DFT results

Compound	Case	Theory	Remark	Bulk in-plane stress parallel to the 5.33 Å cell axis at the film's strain (negative if compressive) [GPa]	in-plane stress σ orthogonal to the 5.33 Å cell vector (bulk reference at the same strain, + tensile, − compressive) [GPa]	σ_12 magnitude for bulk material strained to match the film (axis 1 along the 5.33 Å cell edge, axis 2 in-plane) [GPa]	Surface stress component parallel to the 5.33 Å lattice vector (positive = tensile) [N/m]	Surface stress f_⊥ (perpendicular to the 5.33 Å cell edge, positive for tension) [N/m]	Shear surface stress along the 5.33 Å cell edge (absolute value) [N/m]
polar o-phase (Pca21) Hf0.5Zr0.5O2 (011) film with 8 layers of metal ions and vacuum on both sides	polar axis c, Hf and Zr in alternate planes, at +1.5% biaxial strain, with 1 × (OH⁻ added on the positive face and H⁺ added on the negative face) per 39 Å² cell	r2SCAN+rVV10	not checked against measurements	5.83	4.96	0.04	-0.38	3.81	0.10
a free-standing (001) film of 6 cation layers cut from brookite (Pbca) TiO2	indexed on a 9.2 × 5.4 × 5.1 Å cell, at -2% biaxial strain, bare	r2SCAN+rVV10	not checked against measurements	-7.14	-5.90	0.04	3.07	2.65	0.00